Formula  Symmetry  System  Functional  Result
ordered In$_{0.375}$Ga$_{0.625}$Se$_{0.625}$S$_{0.375}$  P3m1, #156  under 4 GPa pressure  r2SCAN+D3(BJ)  volume 22.9 Å³ per atom
La3SeS2  P-3m1  -  HSE06  energy of formation -2.31 eV per atom